Computed values

| compound | symmetry | case | method | remark | result | measured |
|---|---|---|---|---|---|---|
| NbVC | P3m1 | (11-20) surface, 6.0 Å film | PBEsol | - | electron work function 3.48 eV | - |
| Fe2TeSO8F2 | C2 | Ni substituting for Fe, 1 in 4 | B3LYP | - | calculated maximum bandgap in the neighbourhood of the Fermi energy 2.657 eV; calculated energy separation between the highest filled and lowest empty states 2.657 eV; net magnetic moment of the simulation cell (spin only) 4 μB; highest spin moment of any atom 3.988 μB | - |
| Mo3W2 | C2/m, no. 12 | v_Mo[0] defect (site 2 of 2), 25-atom supercell | r2SCAN | - | N(E) within ~0.4 eV of EF 0.531 states/eV per atom | - |
| Al2Ga2SbP3 | P3m1, no. 156 | - | PET-OMAD-S (machine-learned potential) | - | polycrystalline shear modulus in the Voigt-Reuss-Hill approximation 33.85 GPa; E_Hill 87.28 GPa; elastic stiffness coefficient c11 113.9 GPa; elastic stiffness coefficient c12 53.43 GPa; elastic stiffness coefficient c13 33.49 GPa; elastic stiffness coefficient c33 153.4 GPa | - |
| Fe3Ge | - | slab cut parallel to the (111) plane, thickness of about 8 Å, with substitution of the outermost Fe by Pt | PBE | - | net magnetization 0.89 μB/atom | - |
| WMo2S3Te3 | - | two-dimensional crystal | PBEsol | doubtful: it includes the strain energy of another functional's geometry | alloy formation energy referenced to the corresponding MoSTe and WSTe sheets -2.612 meV per atom | - |
| (10-10)-oriented wurtzite CuI surface | - | 3.7-Å-thick slab | PBE | - | electron affinity χ 2.93 eV | CuI (F-43m): electron affinity 3 eV |
| GeP | C2/m | sheet, 1 layer | PBE+D3(BJ) | - | electron affinity χ 3.96 eV | - |